PtBi2 [Fm-3m] by r2SCAN+rVV10 => net magnetization 0.00 μB per atom
AuPd₂Te₃Se₃ [No. 146] by r2SCAN+rVV10 => width of the photon-energy interval showing hyperbolic behaviour 0.00 eV, C* (CIE L*C*h) 3, L* 92, color coordinate a* -1, b* color value (+ yellow, − blue) 3, plasma energy (minimum over polarisation directions) 5.05 eV
CaLa2Bi3 [Immm] by r2SCAN+rVV10 => heat of formation -1.10 eV/atom
RuIrBe2 [Fm-3m] by GGA-PBE => heat of formation -0.36 eV/atom
cubic antiperovskite AlLa₃N by r2SCAN meta-GGA => vF (rms) 4.91 10⁵ m/s
SnCrCs₂Br₆ [No. 123] by HSE06 hybrid DFT => computed band-gap energy 0.42 eV
RbAuS [Cmcm], gap: HSE06, wavelength: 589, thickness: 500 by r2SCAN+rVV10 with independent particles and HSE06's gap, at long wavelengths => index of refraction n(λ → ∞) at the independent-particle level 2.16, independent-particle birefringence Δn in the long-wavelength limit 0.378
TiNb2Au2 [I4mm] by r2SCAN meta-GGA => electrical resistivity at 300 K 36.0 μΩ cm
Sc₂NH [No. 166] by r2SCAN, for the best-conducting or the mean polarisation => first plasmon energy Ep (best-conducting or mean polarisation) 14.45 eV
TaIn₂HgSe₂ [No. 187] by r2SCAN+rVV10, for the best-conducting or the mean polarisation => first plasmon energy Ep (best-conducting or mean polarisation) 14.53 eV
Lu2N [R-3m] by r2SCAN meta-GGA (remark: the magnetic order is undecided) => net magnetization 0.00 μB per atom
BaBiO2Cl [Cmcm] by r2SCAN meta-GGA => net magnetization 0.00 μB per atom